DFT results

DFT-PBEsol predicts that Rb2ZrCl4Br2 (101) (I4/m, no. 87) (17.9 Å film) has an E_vac − E_CBM of 3.45 eV. DFT-PBEsol predicts that Al-site Pb in Y2Cu3Zn4Al (P-4m2, no. 115) (1 in 4) has an energy of substitution of 0.81 eV. DFT-HSE06 predicts that Sn-site In in hexagonal Ti3Sn (1 in 6) has an electronic density of states near the Fermi level (within about 0.4 eV) of 0.739 states/eV per atom. rVV10 gives a sheet of Hf3S3Se2Te (R3, no. 146) (1 layer) a cleaving energy of 0.36 J/m^2. DFT-PBEsol predicts that ordered Cd0.25Zn0.75Se0.5Te0.5 (P3m1, no. 156) has a Voigt–Reuss–Hill shear modulus of 20.52 GPa, an aggregate Young's modulus Y (VRH) of 54.37 GPa, a single-crystal elastic constant C11 of 77.78 GPa, a single-crystal elastic constant C12 of 38.99 GPa, a single-crystal elastic constant C13 of 32.50 GPa and a single-crystal elastic constant C33 of 102.9 GPa. DFT-r2SCAN predicts that NaO3 (110) (Imm2, no. 44) (13.4 Å film) has an avg. NN distance r_NN of 1.587 Å, a slab thickness between the outermost nuclei of 11.54 Å and a smallest interatomic separation of 1.333 Å. DFT-PBEsol predicts that a (110) film of Ti2MoMn3 (about 8 Å thick, with Co for the outermost Mn) has an avg. NN distance r_NN of 2.445 Å, a distance between the outermost atomic planes of 6.341 Å and a nearest-neighbor distance between a substituted site and the rest of the film of 2.399 Å. HISS predicts that Ba3Ga2Si2 (C2/m, no. 12) has an electronic density of states near the Fermi level (within about 0.4 eV) of 0.295 states/eV per atom.